DFT-r2SCAN predicts that Cr3Co27Pt10 (#187) has an atomic volume of 12.2 Å³ per atom.
HSEsol gives Li2HgS2 (#115) an atomic volume of 19.1 Å³ per atom.
DFT-r2SCAN predicts that MnRhGa2 (#123) has an atomic volume of 13.8 Å³ per atom.
DFT-r2SCAN gives MnFeGe (Pnma) an atomic volume of 13.3 Å³ per atom.
DFT-r2SCAN gives BaBe5P4 (P-1) an atomic volume of 15.6 Å³ per atom.
DFT-r2SCAN gives W2MoN5 (Cm) an atomic volume of 10.0 Å³ per atom.
r²SCAN+rVV10 gives ZnGaSnSb3 (#160) an atomic volume of 28.4 Å³ per atom.
r²SCAN+rVV10 gives Mn3Te2Cl4 (#14) an atomic volume of 24.7 Å³ per atom.
r²SCAN+U predicts that Fe9Ti3O16 (#5) has an atomic volume of 11.0 Å³ per atom.
DFT-r2SCAN gives DyZr3N2 (#194) an atomic volume of 16.9 Å³ per atom.
r²SCAN+rVV10 gives MgSn5N4 (P3m1) an atomic volume of 18.4 Å³ per atom.
DFT-r2SCAN gives MoBC (#186) an atomic volume of 8.9 Å³ per atom.